AuPt₅ (space group P4/mmm) / MS1 / DOS within ~0.2 eV of E_F 1.341 states/eV per atom
YAg2Si2 (space group Fmmm) / DFT-r2SCAN / cell volume per atom 18.4 Å³ per atom
PdZr₂N (space group R3m) / r²SCAN+rVV10 / formation energy from the elements -1.23 eV per atom
Ga₂AlP₂Bi (space group I-4m2), using the Ga₂AlP₂Sb cell parameters / HLE17 / calculated direct band gap 0.238 eV